Q: What does ωB97M-V//ωB97X-D3(BJ) give for the gas-phase ion-pair formation e⁻ + RhMeCl2 → RhMeCl⁺ + Cl⁻ + e⁻ (remark: not checked against measurements; a ground state's spin is unsure)?
A: The thermochemical threshold energy at 0 K is 8.05 eV.

Q: What does transition-state theory on rev-vdW-DF2//r2SCAN+rVV10 give for the reaction N-H* + PH2(tBu) → N-PH2* + isobutane (PH2(tBu) = (tert-butyl)phosphine) on a-Si3N4 with 4.3 NH2/nm² and 4.3 NH/nm² (surface cell area 1.16 nm², p = 10 Pa) (remark: this method missed its lab check on sticking probabilities; its edge-sharing tetrahedra may be unusually reactive; one patch of a glass that a learned potential made; the slab has a lower form; with estimated vibrations)?
A: The log10 of the rate constant of the reaction from the adsorbed state in s⁻¹ (250 °C) is -13.8.

Q: What does B3LYP-D4/C-PCM with no outer waters give for aqueous [SnF2(H2O)] (distorted trigonal pyramidal, singlet)?
A: The bond length from Sn to F is 2.053 Å and the bond length from Sn to water is 2.370 Å.

Task: estimate the r2SCAN+rVV10//rev-vdW-DF2 result for CH3CH* dissociation to CH2CH* + H* on the Al3Sc(111) surface exposing both Al and Sc (remark: not checked against measurements).
Answer: reaction energy (each species adsorbed separately) 0.58 eV

Q: What does B2GP-PLYP-D3(BJ)//ωB97X-D3(BJ) give for S⁻ formation via the gas-phase ion-pair process CdS + e → S⁻ + Cd⁺ + e (remark: not checked against measurements)?
A: The thermochemical threshold energy at 0 K is 7.83 eV.

Q: What does harmonic transition-state theory on optB88-vdW//rev-vdW-DF2 give for the reaction AlH(Cp)* → Al(Cp)* + H* on Al/Ir-terminated IrAl(110) (remark: the same calculation in rev-vdW-DF2 missed its lab check on barriers; DFT didn't follow the whole path)?
A: The log10 of the forward rate constant in s⁻¹ (200 °C) is 6.3, the log10 of the forward rate constant in s⁻¹ (300 °C) is 7.5, the log10 of the forward rate constant in s⁻¹ (400 °C) is 8.3 and the log10 of the backward rate constant in s⁻¹ (300 °C, per site at unit coverages) is 0.6.

Task: estimate the RPBE on r2SCAN+rVV10 geometries result for one K atom on free-standing graphene with a trivacancy (remark: the same calculation in r2SCAN+rVV10 missed its lab check).
Answer: binding energy (at its deepest site, against the free atom, positive if bound) 2.12 eV, energy relative to the free atom (at the transition state for passing through) 2.68 eV, energy relative to an adatom on the pristine sheet (at its deepest site) -1.23 eV and energy relative to an adatom on the pristine sheet (at the transition state for passing through) 3.57 eV

Q: What does r²SCAN give for TiSi2 (Strukturbericht C54), (131) twin boundary, P on Ti site (Ti-site substitution at a distance of 0.8 Å from the boundary plane, 0.73 nm² per solute atom, lattice parameters ordered a < b < c) (remark: not checked against measurements)?
A: The segregation energy from a substitutional site in bulk TiSi2 (negative if bound) is -1.15 eV.

Task: estimate the r2SCAN + T-matrix and Boltzmann transport result for Mg_Al in zinc-blende AlP (F-43m, cubic) (q = -1, defect density 1×10²⁰ cm⁻³, without phonon-carrier scattering) (remark: this method missed its lab check on dopants that give free carriers; the defect's scattering is probably a little low).
Answer: lattice thermal conductivity at 200 K 118 W/(m K), lattice thermal conductivity at 400 K 56.2 W/(m K) and lattice thermal conductivity at 600 K 36.9 W/(m K)

Task: estimate the scalar-relativistic Hartree-Fock result for the isolated neutral C–Ge diatomic system (energies in the center-of-mass system, collision at zero impact parameter, lowest state found) (remark: not checked against measurements).
Answer: distance of closest approach (at 1 eV) 1.443 Å, distance of closest approach (at 3 eV) 1.383 Å, distance of closest approach (at 10 eV) 1.224 Å, distance of closest approach (at 30 eV) 1.013 Å, distance of closest approach (at 100 eV) 0.753 Å and distance of closest approach (at 300 eV) 0.547 Å

Task: estimate the r2SCAN+rVV10 result for a lone Co adatom on the Si-alloyed Ru(0001) surface, with Si in 25% of top-layer sites (remark: this method missed its lab check on metal adatoms; the slab's magnetism may be an artefact; the added element's arrangement is assumed).
Answer: adsorption energy from the free atom (negative if bound) -3.789 eV

Q: What does rev-vdW-DF2//r2SCAN+rVV10 give for an inhibitor layer of aniline (bound by aniline → aniline*) on bare Ir(111) (1.59 nm² cell) (remark: r2SCAN+rVV10 missed its lab check on layers' densities and losses; one more molecule would fit)?
A: The saturation coverage (until sites run out or further molecules gain over 1.1 eV less than the first) is 1.3 molecules per nm².

Q: What does LAK on r2SCAN geometries give for an In atom (bonded to 6 O; 2.83 Å from the defect) at interstitial H (charge +1; as a hydroxyl; nearest metals Ga at 2.4 Å, In at 2.7 Å, Ga at 2.8 Å, In at 2.8 Å and In at 2.8 Å) in amorphous indium gallium zinc oxide with an atomic ratio of In:Ga:Zn = 4:2:3 (remark: such values missed their lab check, which had only other elements; a learned potential made the glass)?
A: The quadrupole coupling C_Q of ¹¹⁵In is -145 MHz.

Task: estimate the HSE06 on r2SCAN geometries result for an In atom (neighbours O at 2.00, 2.08, 2.14, 2.15 and 2.65 Å; nearest metal In at 3.11 Å; 4.82 Å from the defect) at an O vacancy (charge +1; the missing O was bonded to 2 Ga and 3 Zn; nearest metals Ga at 1.6 Å, Zn at 2.3 Å, Zn at 2.4 Å, Ga at 2.4 Å and Zn at 2.4 Å) in amorphous InGaZnO4 of low density (5.53 g/cm³) (remark: not checked against measurements; a learned potential made the glass; this method's Ga and In couplings were 30 to 70% too small in two measured radicals; the isotropic part lacks core polarization; this form is never the stable one in HSE06).
Answer: isotropic ¹¹⁵In hyperfine coupling 53.2 MHz, principal ¹¹⁵In hyperfine value (smallest in size) 52.2 MHz, principal ¹¹⁵In hyperfine value (middle in size) 52.3 MHz and principal ¹¹⁵In hyperfine value (largest in size) 55.2 MHz

Q: What does harmonic transition-state theory on r2SCAN+rVV10//rev-vdW-DF2 give for the reaction BBr3* → BBr2* + Br* on Mo(110) (remark: the same calculation in rev-vdW-DF2 missed its lab check on barriers; the saddle is mainly another motion than the bond's breaking; a reactant or product has no intact minimum)?
A: The log10 of the forward rate constant in s⁻¹ (200 °C) is 11.8, the log10 of the forward rate constant in s⁻¹ (300 °C) is 11.9, the log10 of the forward rate constant in s⁻¹ (400 °C) is 12.0 and the log10 of the reaction probability per collision from the gas (300 °C) is 0.0.

Task: estimate the HSE06 result for the Fe_i–Zn_Si center in Si (charge 0, spin 2, about Cs symmetry, nucleus: Fe with 1 Zn at 2.41 Å and 9 Si at 2.48 to 2.91 Å, part of the defect and with the most spin) (remark: transition-metal guests' couplings missed their lab check; the orbital term is left out, and may be large).
Answer: isotropic ⁵⁷Fe hyperfine coupling a -11.8 MHz and axial ⁵⁷Fe hyperfine coupling b (A∥ = a + 2b) -3.04 MHz